formula, symmetry, method, remark, heat of formation [eV/atom], observed
SnAg3Pt12, "P4/mmm, No. 123", MACE-MPA-0 (machine-learned potential), -, -0.06, -
Mn4N, Pm-3m, DFT-LDA, doubtful: it includes the strain energy of another functional's geometry, -0.20, formation enthalpy = -128.53 kJ/mol (298 K)
Ca3CdS4, Pmmm, HSE, -, -1.87, -
ZnAl2O4, Cmcm, SevenNet-0 (machine-learned potential), -, -2.49, "ZnAl2O4 (gahnite, Fd-3m): formation enthalpy = -493.6 kcal/mol (298 K)"
C7H4BrNS, P21, rVV10, -, -0.02, -
Sn2TaZrSe8, "P2/m, No. 10", MS-B86bl, doubtful: it includes the strain energy of another functional's geometry, -0.62, -
Ce2Pt4ZnAl3, P-4m2, r²SCAN, doubtful: it includes the strain energy of another functional's geometry, -1.04, -
Pb2Lu2O7, "Fd-3m, No. 227", r²SCAN, -, -2.30, -
InCr4NiSe8, F-43m, MACE-MPA-0 (machine-learned potential), -, -0.49, -
Nb2WGe2, P4/mbm, PET-OMat-S (machine-learned potential), -, -0.18, -
AsAlNSb, P3m1, r²SCAN, -, 0.39, -
Ag2GaAsSe4, I-4, LAK, -, -0.28, -
Mg5Eu, "P6/mmm, No. 191", MACE-MPA-0 (machine-learned potential), -, -0.04, -
Sn2Ti2S7Se, "P3m1, No. 156", PET-OMAD-S+D3(BJ) (machine-learned potential), -, -0.96, -
FeB-type HfSi, Pnma, optB88-vdW, -, -0.79, "formation enthalpy = -34 kcal/mol, or -0.737 eV/atom (298 K, listed as formation energy)"
PtRh4, "R-3m, No. 166", GGA-PBEsol, -, 0.00, -
Cs2Cd2SbBi, P4mm, DFT-LDA, -, -0.40, -
Zn2CuRu, "P42/mmc, No. 131", MACE-MPA-0 (machine-learned potential), -, -0.05, -
PbHf2ZrO7, P21/m, GGA-PBEsol, -, -3.14, -
Al6NiCoRh4, "C2/m, No. 12", r²SCAN, -, -0.95, -
Sn3PdP4, "I-42m, No. 121", optB86b-vdW, doubtful: it includes the strain energy of another functional's geometry, -0.07, -
InNb6Ti, "Amm2, No. 38", MACE-MPA-0 (machine-learned potential), -, -0.03, -
NbW2S6, Cm, optB88-vdW, doubtful: it includes the strain energy of another functional's geometry, -1.11, -
Sc2OsNi, P4/mmm, RPA@r2SCAN, -, -0.47, -